DFT results

Formula  Space group  System  Functional  Remark  net magnetic moment μ [μB/atom]  observed
MgMo₂Se₄  Fd3̄m, no. 227  -  r²SCAN  not the ground state  0.86  -
Mn₂CdSi  P4/mmm, no. 123  -  AM05  -  1.14  -
CrTiSiC₃  P3m1, no. 156  on the lattice of WTiSiC3  vdW-DF2  -  0.33  -
NiSbO₂  C222₁, no. 20  +3% uniaxial strain along [100]  LDA  -  0.25  -
TbMnCoSi₂  I4̄m2, no. 119  -  r²SCAN  -  1.78  -
MoGeO₂  C2/m, no. 12  on the lattice of MoSnO2  HSE12s  -  0.00  -
rhombohedral BiFeO3  R3c  +2% biaxial strain in the (10-10) plane  r2SCAN+rVV10  -  0.00  BiFeO3 (perovskite): saturation moment per atom = 0.01 μB (in a saturating field, 5 K, weak ferromagnetism of canted antiferromagnet, epitaxial film, SQUID magnetometry)
Fe6CoNi2Pd3  C2/m  -  PBEsol  -  1.66  -